optB88-vdW//rev-vdW-DF2 predicts that the reaction cyclo[CH2CH2CH2CHCH]* → cyclo[CH2CH2CHCHCH]* + H* on Ru(10-11) (remark: the same calculation in rev-vdW-DF2 missed its lab check) has a forward activation barrier from the adsorbed reactant of 0.29 eV and an Ea,app (from the gas-phase reactant) of -1.39 eV.
r²SCAN+rVV10 predicts that CH₄ on 1 ML H-capped Si(110) (one H atop each top Si) (0.80 intact molecules per nm²) (remark: not checked against measurements) has a binding energy to the surface (negative if bound) of -0.10 eV.
ωB97M-V//ωB97X-D3(BJ) predicts that the inelastic electron–SnH₃ collision yielding the anion H⁻ and a SnH₂⁺ cation made of loosely bound fragments in the gas phase (remark: not checked against measurements) has a 0 K thermochemical threshold energy of 8.99 eV.
DFT-HSE06 predicts that a vacancy–hydrogen defect pair (V_N–Hᵢ) in aluminum nitride (lowest-energy structure taken separately for each charge) (remark: not checked against measurements) has a ΔE^f (q = -2, EF = Ev, hydrostatic, ΔV/V0 = -1.5%) of 82 meV, a ΔE^f (q = -2, EF = Ev, hydrostatic, ΔV/V0 = +1.5%) of -93 meV, a formation enthalpy change of the defect in charge state -2 with -2% equibiaxial strain in the (001) plane, Fermi energy at the valence-band edge of 229 meV, a formation enthalpy change of the defect in charge state -2 with +2% equibiaxial strain in the (001) plane, Fermi energy at the valence-band edge of -437 meV, a formation energy at -1% strain under [100] uniaxial stress relative to the unstrained crystal, charge state -2, energetically most favourable orientation, Fermi level at the valence band maximum of 46 meV and a formation energy at +1% strain under [100] uniaxial stress relative to the unstrained crystal, charge state -2, energetically most favourable orientation, Fermi level at the valence band maximum of -77 meV.